According to PBEsol ΔSCF on r²SCAN geometries, Te incorporated on the Sb sublattice in zincblende gallium antimonide (charge +1, atom: Sb with 4 Ga at 2.64 to 2.67 Å, 4.3 Å from the defect) (remark: such values missed their lab check, which had only other elements; one k-point can split like atoms by about 0.3 eV) has a core-level Sb 3d binding-energy shift (relative to the perfect crystal) of 0.20 eV.